{"formula": "Al₂Se₃ (aluminum selenide)", "sg": "Cc", "xc": "GW (G0W0@r2SCAN)", "calculated electronic band gap [eV]": 3.55, "measured": "band gap = 3.1 eV (α, monoclinic)"}
{"formula": "Ni₂CuRb₃F₉", "sg": "C2/m", "xc": "r2SCAN+U", "calculated electronic band gap [eV]": 1.31}
{"formula": "KI2", "sg": "C2/m", "xc": "r2SCAN+rVV10", "calculated electronic band gap [eV]": 1.97}
{"formula": "C₂₂H₃₂CoN₂O₁₀", "sg": "P1", "xc": "HSE", "calculated electronic band gap [eV]": 4.15}
{"formula": "AgHfF6", "sg": "Fm-3m", "xc": "HSE", "calculated electronic band gap [eV]": 2.26}
{"formula": "RuAsO₄", "sg": "I4₁md", "xc": "HSE", "calculated electronic band gap [eV]": 0.78}
{"formula": "LaNiAl4", "sg": "Cmcm", "xc": "r²SCAN", "calculated electronic band gap [eV]": 0.00}
{"formula": "C₉H₂₃N₃Si", "sg": "P1̄", "xc": "r2SCAN+rVV10", "calculated electronic band gap [eV]": 4.35}
{"formula": "YSnF7", "sg": "P21", "xc": "GW (G0W0@r2SCAN)", "calculated electronic band gap [eV]": 9.89}
{"formula": "Cs2KMn3Cl9", "sg": "R3m", "xc": "HSE", "calculated electronic band gap [eV]": 5.30}
{"formula": "AgPtMg₆", "sg": "R3̄m", "xc": "r²SCAN", "calculated electronic band gap [eV]": 0.00}
{"formula": "AlAsO₄ (aluminum arsenate)", "sg": "C222₁", "xc": "HSE", "calculated electronic band gap [eV]": 6.23}